1. amorphous HfO₂ surface with an OH density of 6.7 nm⁻², reaction O-H* + HfI4 → O-HfI3* + HI at a full inhibitor layer of butanethiol (bound by BuSH + OH* → C4H9S* + H2O; 3.3 per nm²), less one molecule per cell,, 1.19 nm² surface unit cell: ωB97M-V//r²SCAN+rVV10 (remark: not checked against measurements; one patch of a glass that a learned potential made) energy change of reaction from isolated reactants to adsorbed products -1.18 eV
2. the product complex of the gas-phase ligand exchange InCl3 + Al(CH3)3 → In(CH3)Cl2 + Al(CH3)2Cl, singlet: ωB97X-D3(BJ) distance between the In and Cl atoms whose bond is broken in the reaction 2.51 Å, In–Cl Mayer BO (bond cleaved in the reaction) 0.48, distance between the Al and C atoms whose bond is broken in the reaction 4.38 Å, Al–C Mayer BO (bond cleaved in the reaction) 0.00, distance between the In and C atoms that become bonded in the reaction 2.11 Å, Mayer bond index of the In-C bond that the reaction creates 1.10
3. single S atom interacting with a free-standing graphene sheet with one C vacancy, as landed: r²SCAN+rVV10 max. harmonic vib. freq. of the guest (frozen host) 515 cm^-1, frozen-sheet ν̃_harm of the 2nd highest guest mode 515 cm^-1, harmonic vib. freq. of the guest (3rd highest, fixed host) 418 cm^-1
4. acid hydrolysis of the Si–O bond in the SiO₂ cluster model Si(OH)₃-OSi(OH)₃ by aqueous H₃O⁺, no further explicit waters, etchant at 1 mol/L, associative path: PBE0-D3(BJ)/SMD//B3LYP-D4 (remark: this method missed its lab check; with so few waters the separated reactants lie too high, so the etchant seems too reactive) ΔG‡ at 25 °C (maximum rise in G from the reactants or any prior minimum) 98.1 kJ/mol, common logarithm of the transition-state theory (TST) rate per bond per second in 1 molar etchant at 25 °C -4.4
5. Pbcn-HfO₂ containing 6.25 at.% Ta (cation basis) and 3.12 at.% N (anion basis), zero external stress, random alloy modelled by one Hf₃₀Ta₂O₆₂N₂ SQS: r²SCAN+rVV10 volume per cation site 36.31 Å³
6. aqueous cleavage of the Si-O bond of SiH-O at a corner of the cage Si4O6, whose other corners bear H (a cluster model of hydrogen silsesquioxane) by HF2⁻, associative pathway, 3 additional explicit waters, etchant concentration 1 mol/L: ωB97M-V/SMD//B3LYP-D4 (remark: this method missed its lab check) relative electronic energy of the pre-reactive complex (separated reactants set to zero) -27.6 kJ/mol, electronic energy of INT (adduct) relative to infinitely separated reactants -60.8 kJ/mol, relative electronic energy of TS2 (Si-O scission, separated reactants as zero) -52.1 kJ/mol, ΔE_elec of the product complex vs. separated reactants -136.0 kJ/mol
7. clean Si(001)-2×1 with rebonded SB steps, reaction AsH2C(CH3)3(g) → AsHC(CH3)3* + H* (dissociative adsorption) at the two atoms of the upper terrace's last dimer (bare Si and bare Si), 4.73 nm² cell: HSE06-D3(BJ)//r²SCAN+rVV10 (remark: r2SCAN+rVV10 missed its lab check on barriers; a bare dimer is flat rather than buckled in some state; other bonds change too; the steps were kept buckled, though a level form with spins is lower in some methods) activation barrier relative to the adsorbed state 0.93 eV
8. gaseous SnF(NH2)3, name: triamidofluorotin: ωB97M-V without VV10//ωB97X-D3(BJ) (remark: not checked against measurements) static isotropic electronic polarizability α_iso 9.47 Å³